DFT results

Formula, Symmetry, Functional, Remark, Formation energy per atom [eV/atom]
C2H8CdI2N4Te2, No. 14, rVV10, -, -0.26
Sr4Sb2O, I4mm, r2SCAN meta-GGA, -, -1.83
lead zinc tungstate, No. 225, LAK, doubtful: it includes the strain energy of another functional's geometry, -1.89
Ti3Mo5, No. 123, DFT (PBEsol), -, -0.14
Be2Sn2P3Bi, C2, r2SCAN meta-GGA, -, -0.13
ScCdGa, No. 187, HSE06 hybrid DFT, doubtful: it includes the strain energy of another functional's geometry, -0.41
ordered Mg0.125Zn0.875S0.875Se0.125, No. 156, DFT (PBEsol), -, -0.85
Ba2MgSb2, No. 164, PET-OMat-S (machine-learned potential), -, -0.64
ordered CaMg0.25Zn0.75Ge, No. 44, SevenNet-0 (machine-learned potential), -, -0.53
CsPtF6, No. 166, r2SCAN meta-GGA, -, -1.91
Mg5SnS5Se, No. 6, PET-OMat-S (machine-learned potential), -, -1.18
Y2Co3RhB4C2, No. 21, TM, doubtful: it includes the strain energy of another functional's geometry, -0.49